Computed values

Within PET-OMAD-S (machine-learned potential), a neutral C-on-Ge antisite (C_Ge) (next to 3 C) in Ge₃C (R3m) (28-atom cell, Ge-rich growth conditions) is found to have an E_f of 2.21 eV.
Within r²SCAN, a neutral Ta vacancy defect (Vac_Ta) in Ti₃TaSi₄ (Pmmm) (32-atom supercell, referenced to the pure elements) is found to have an E_f of 1.28 eV.
Within GGA-PBEsol, a neutral K vacancy defect (Vac_K) in Pb₂K (Fd3̄m) (24-atom cell, K-rich growth conditions) is found to have an E_f of 1.86 eV.
Within GGA-PBEsol, a neutral Al vacancy defect (Vac_Al) (3-fold site) in Al₂CS (Cm) (biaxially strained by -1.6% in the (112̄0) plane (ordered-cell indices), supercell of 32 atoms, chemical potentials of the pure elements) is found to have an E_f of 6.14 eV.
A neutral Al vacancy defect (Vac_Al) in AlIn₂NAs₂ (Imm2) (30-atom supercell, referenced to the pure elements) was studied in GGA-PBEsol, where its E_f equals 2.52 eV.
Within GGA-PBE, a neutral Ge vacancy in Ti2SiGe (Pmmm) (32-atom cell, from the pure elements) is found to have an E_f of 2.04 eV.
Neutral H at an interstitial site (Hᵢ) in ordered Mo₀.₅W₀.₅STe (P6̄m2) (biaxially strained by -0.75% in the (0001) plane (ordered-cell indices), supercell of 24 atoms, chemical potentials of the pure elements) was studied in DFT-LDA (remark: doubtful: it includes the strain energy of another functional's geometry), where its E_f equals 0.03 eV.
Within PBE+D3, a neutral Cu-on-Zn antisite (Cu_Zn) in ZnCuBe₄ (F4̄3m) (48-atom supercell, referenced to the pure elements) (remark: doubtful: it includes the strain energy of another functional's geometry) is found to have an E_f of -0.51 eV.